First-principles data

We ran r2SCAN on CuBe2InTe4 in I-4 and found that its density is 5.60 g/cm³, its energy above competing phases is 19 meV/atom and its cohesive energy is 3.27 eV/atom. We ran r2SCAN on Ge2 H6 Ir1 Mg6 in #164 and found that its density is 4.00 g/cm³, its cohesive energy is 2.93 eV/atom and its states at Fermi level is 0.148 per eV per atom. We ran r2SCAN+rVV10 on monoclinic Li3InCl6 in C2/m and found that its density is 2.83 g/cm³, its energy above competing phases is 3 meV/atom and its cohesive energy is 3.40 eV/atom. When Ag1 As2 Li1 Te4 in #8 is calculated with r2SCAN+rVV10, the density is 6.04 g/cm³, the energy above competing phases is 27 meV/atom and the cohesive energy is 2.83 eV/atom. We ran r2SCAN+rVV10 on Zr2CI2 in P-3m1 and found that its density is 6.49 g/cm³, its energy above competing phases is -1 meV/atom, its cohesive energy is 5.59 eV/atom and its states at Fermi level is 0.15 per eV per atom. We ran r2SCAN+rVV10 on C1 Tc4 in #164 and found that its density is 10.70 g/cm³, its energy above competing phases is 186 meV/atom, its cohesive energy is 6.72 eV/atom and its states at Fermi level is 0.64 per eV per atom. When Ac1 Li1 Sb2 Se1 in #129 is calculated with r2SCAN+rVV10, the density is 6.94 g/cm³, the cohesive energy is 3.99 eV/atom and the states at Fermi level is 0.315 per eV per atom. When Ta2ReS6 in Cm is calculated with rev-vdW-DF2, the density is 7.39 g/cm³, the energy above competing phases is -66 meV/atom and the states at Fermi level is 0.38 per eV per atom. We ran r2SCAN on sodium nitrate in #160 and found that its density is 2.37 g/cm³, its energy above competing phases is 32 meV/atom and its cohesive energy is 3.85 eV/atom. When NaNO3 (R-3c) is measured, the cohesive energy is 1795.4 kJ/mol (enthalpy of atomisation at 298.15 K). When NaNO3 (soda-niter, R-3c) is measured, the density is 2.261 g/cm³. We ran r2SCAN on C15b LaMgNi4 and found that its density is 7.45 g/cm³, its energy above competing phases is -11 meV/atom, its cohesive energy is 4.28 eV/atom and its states at Fermi level is 0.63 per eV per atom. We ran r2SCAN on Ba1 Cd2 Sn2 in #139 and found that its density is 6.76 g/cm³, its energy above competing phases is 45 meV/atom, its cohesive energy is 2.57 eV/atom and its states at Fermi level is 0.41 per eV per atom. We ran r2SCAN on Cs3 Cu1 S4 Ti1 in #5 and found that its density is 3.39 g/cm³, its energy above competing phases is 1 meV/atom and its cohesive energy is 3.90 eV/atom.